Computed values

O<sub>8</sub>Ti<sub>3</sub>Zr (C2/m, no. 12) by DFT (LDA) → shortest Zr–neighbor distance in the first coordination shell 2.060 angstrom, distance from zirconium to the furthest atom in its first coordination sphere 2.062 angstrom